formula	case	functional	remark	result
bare AlN (10-10) substrate	Cl atom (bonded to Hf, and to Al of the surface; one of 4 alike) of intact adsorbed HfCl4, areal coverage of 1.08 per square nanometer	r2SCAN on r2SCAN+rVV10 geometries	-	Bader charge of Cl (ground state) -0.77 e; Bader charge of Cl (with the core hole, counting its charge) -0.02 e; adsorbate's gain of Bader electrons with the core hole (which overstates the charge transfer) 0.22; range of the initial-state Cl 2p3/2 shifts over the like atoms (highest less lowest) 0.14 eV
gas-phase ion-pair formation e⁻ + SnF4(NHMe2) → SnF4⁻ + HNMe2⁺ + e⁻	-	ωB97M-V//ωB97X-D3(BJ)	not checked against measurements	thermochemical threshold energy at 0 K 7.16 eV
the reaction CH3CH2CH2* → CH3CHCH2* + H* on Ru/Si-terminated CsCl-type RuSi(110)	-	optB88-vdW//rev-vdW-DF2	the same calculation in rev-vdW-DF2 missed its lab check	activation barrier from the adsorbed reactant 0.82 eV
Mg substituting for Ni at the (110) twin boundary in MnP-type NiSi	one solute atom per 0.68 nm²	DFT-r2SCAN	not checked against measurements	segregation energy from a substitutional site in bulk NiSi (negative if bound) (most stable site) -0.86 eV
clean W(110) surface	reaction HfI4 → HfI3* + I* at a full inhibitor layer of (dimethylamino)trimethylsilane (bound by SiMe3(NMe2) → SiC5H14N* + ½ H2; 2.0 per nm²), in-plane cell area 1.48 nm², pressure of the gas 10 Pa	transition-state theory on r2SCAN+rVV10	not checked against measurements; from a constrained structure, not a true saddle; the inhibitors move aside, over an unknown barrier; the rate leaves out the wait in a deeper state, so may be far too fast; the top may be a constrained point on the way into the layer; with estimated vibrations	log10 of the net rate per site in s⁻¹, ignoring competing reactions (150 °C) 1.8; log10 of the net rate per site in s⁻¹, ignoring competing reactions (250 °C) 1.3; log10 of the net rate per site in s⁻¹, ignoring competing reactions (350 °C) 0.9
gas-phase ion-pair formation e⁻ + MoPhF5 → MoPhF4⁺ (rearranged) + F⁻ + e⁻	-	B2GP-PLYP-D3(BJ)//ωB97X-D3(BJ)	not checked against measurements; a ground state's spin is unsure	thermochemical threshold energy at 0 K 8.49 eV
an isolated pair of neutral Ca and Tl atoms	lowest electronic state found, the interaction energy over the bare nuclei's repulsion	scalar-relativistic r2SCAN	not checked against measurements; lacks spin-orbit coupling, which matters here	screening function (1.6 Å apart) 0.00132; screening function (1.8 Å apart) 0.000720; screening function (2 Å apart) 0.000369; screening function (2.2 Å apart) 0.000159; screening function (2.4 Å apart) 3.81e-05; screening function (2.6 Å apart) -2.52e-05
hydroxylated α-Al2O3(0001) slab bearing 15.3 bridging OH per square nanometer of surface	band of the bend of OH bonded to two Al (the 2nd highest in wavenumber of 3 such; 2 modes per cell) at the reacting site before the step O-H* + MoCl5 → O-MoCl4* + HCl, A_cell = 1.4 nm²	r2SCAN+rVV10	such values missed their lab check in r2SCAN+rVV10; less sure, as it couples to atoms that were held	harmonic wavenumber (intensity-weighted mean) 802 cm-1; harmonic wavenumber with D in place of H 642 cm-1
anatase TiO2 (100) (bulk I41/amd, free-standing slab, 8 cation layers)	2×1 supercell, 4 × (NH substituted for O) per 72 Å² cell on each surface	one-shot HSE06 on r2SCAN+rVV10 orbitals and geometries	not checked against measurements	surface energy (mean of both faces, relative to the crystal and free NH3 and H2O at 0 K) 1.48 J/m²; energy change from the bare film (per O replaced by NH, taking up NH3 and giving off H2O, negative if favorable) 0.889 eV
gas-phase silylation reaction SiH3N(CH3)2 + SiHCl3 → SiH3SiCl3 + HN(CH3)2	-	ωB97X-D3(BJ)	-	transition-state entropy at 298 K and 1 bar (relative to the separated reactants, singlet path, step 1 of 2) -170.6 J/(mol K); zero-point contribution to the transition-state enthalpy (relative to the separated reactants, singlet path, step 1 of 2) 14.6 kJ/mol
first transition state in the aqueous cleavage of the Sn-N bond of Sn(OH)3-NHSn(OH)3 (a cluster model of the oxidised surface of a nitride of Sn) by HF with H3O⁺	3 further explicit waters, etchant at 1 mol/L, its parts already together, a path on which the metal first binds the new group; at this point: Sn-F forms	ωB97M-V/SMD//B3LYP-D4	-	Sn-N Wiberg bond order (bond to the leaving group) 0.59; intrinsic atomic orbital charge on the central Sn 1.97 e; intrinsic atomic orbital charge on the leaving N -0.94 e; Sn-F Wiberg bond order (forming bond) 0.10
free-standing (110) slab of cubic (Fm-3m) ZrO2 with 3 cation layers	pristine surface, fixed symmetry	HSE06 on r2SCAN+rVV10 geometries	not checked against measurements; keeps its phase only while its symmetry is held	surface energy (mean of both faces) 1.75 J/m²; energy relative to the bulk monoclinic (P21/c) phase 1498.0 meV per cation; magnitude of the difference between its faces' vacuum levels 0.00 eV